Computed values

## tetragonal AuAg₄ (I4/m)
DFT-HSE06 results
remark: doubtful: it includes the strain energy of another functional's geometry
formation energy from the elements: -0.04 eV per atom

## BaSi4O9 (P-6c2)
rev-vdW-DF2 results
remark: doubtful: it includes the strain energy of another functional's geometry
formation energy from the elements: -3.03 eV per atom

## trigonal Co₇Ge₃Si (P3m1)
PET-OMat-S (machine-learned potential) results
formation energy from the elements: -0.17 eV per atom

## orthorhombic Zr₂Ru₃NiGe₃ (Amm2)
PET-OMat-S (machine-learned potential) results
formation energy from the elements: -0.51 eV per atom

## hexagonal Ag₆SnSb (P-6m2)
DFT-PBEsol results
formation energy from the elements: -0.01 eV per atom

## orthorhombic Ni₃Sn₂Bi (Cmcm)
DFT-r2SCAN results
formation energy from the elements: -0.14 eV per atom

## orthorhombic Li₂SnS₂Se (Cmc2₁)
DFT (LDA) results
remark: doubtful: it includes the strain energy of another functional's geometry
formation energy from the elements: -0.92 eV per atom

## trigonal Mg₂CdHf₃N₆ (P31m)
DFT-r2SCAN results
formation energy from the elements: -1.37 eV per atom

## orthorhombic NbW₃Mo₈ (Cmmm)
r2SCAN+D3(BJ)-ATM+SOC results
formation energy from the elements: -0.02 eV per atom

## trigonal AgCu₂ (P-3m1)
PET-MAD-S 1.6 (machine-learned potential) results
formation energy from the elements: 0.12 eV per atom

## hexagonal Zr₃Ti₃Sn₂Si (P-62m)
DFT-PBEsol results
formation energy from the elements: -0.68 eV per atom

## MnP-type tungsten phosphide (Pnma)
DFT-r2SCAN results
formation energy from the elements: -0.39 eV per atom

## monoclinic InBiS₂ (C2/m)
r2SCAN+SOC results
remark: doubtful: it includes the strain energy of another functional's geometry
formation energy from the elements: -0.54 eV per atom

## Co3Ag3Cu (R3m)
PET-OMat-S (machine-learned potential) results
formation energy from the elements: 0.29 eV per atom

## orthorhombic CuFeCoSnGe (Pmma)
vdW-DF2 results
formation energy from the elements: 0.12 eV per atom

## orthorhombic HfGe₆C₇ (Imm2)
DFT-PBEsol results
formation energy from the elements: 0.35 eV per atom

## MgHgZnS3 (Imm2)
PET-OMat-S+D3(BJ) (machine-learned potential) results
formation energy from the elements: -0.84 eV per atom

## rhombohedral UNi₄Pt (R3m)
DFT-PBEsol results
formation energy from the elements: -0.31 eV per atom

## rhombohedral Sc₂PBi (R-3m)
PET-OMAD-S (machine-learned potential) results
formation energy from the elements: -1.14 eV per atom

## orthorhombic Zn₂GaNO₂ (Cmc2₁)
DFT-PBEsol results
formation energy from the elements: -1.19 eV per atom

## tetragonal BaIn₄Bi₂ (P4₂/mnm)
DFT-HSE06 results
remark: doubtful: it includes the strain energy of another functional's geometry
formation energy from the elements: -0.30 eV per atom

## hexagonal gallium(III) sulfide
r2SCAN+SOC results
formation energy from the elements: -0.84 eV per atom
experiment: Ga2S3 (Cc): formation enthalpy = -122.8 kcal/mol (298 K)

## triclinic Pt₄Sn₃GeSe₄ (P1)
PET-OMat-S (machine-learned potential) results
formation energy from the elements: -0.55 eV per atom

## monoclinic Hf₃SnSe₈ (P2/m)
PET-MAD-S 1.6+D3(BJ) (machine-learned potential) results
formation energy from the elements: -1.25 eV per atom